DFT results

Rb2MnCl4 (I4/mmm) / r2SCAN+U+rVV10 / energy of formation -2.03 eV per atom
Nb3Se2 (I4/mmm) / r2SCAN+rVV10 / energy of formation -0.72 eV per atom
CoFeVO5 (C2/c) / r2SCAN+U / energy of formation -1.88 eV per atom
YScHfSe<sub>5</sub> (No. 5) / r2SCAN+rVV10 / energy of formation -1.86 eV per atom
BaBe<sub>4</sub>O<sub>5</sub> (No. 5) / r2SCAN meta-GGA / energy of formation -2.92 eV per atom
ZnNiGeO<sub>4</sub> (No. 74) / r2SCAN+U / energy of formation -1.72 eV per atom
full-Heusler Fe<sub>2</sub>NbAl / r2SCAN meta-GGA / energy of formation -0.22 eV per atom
YScSi (No. 139) / revTPSS / energy of formation -0.74 eV per atom
BaTh3ON4 (R3m) / r2SCAN meta-GGA / energy of formation -2.02 eV per atom
Zn<sub>2</sub>TeS (No. 139) / r2SCAN+rVV10 / energy of formation -0.48 eV per atom
ZrNbMoS<sub>5</sub> (No. 1) / r2SCAN+rVV10 / energy of formation -1.38 eV per atom
TaOs<sub>3</sub> (No. 221) / r2SCAN meta-GGA / energy of formation -0.15 eV per atom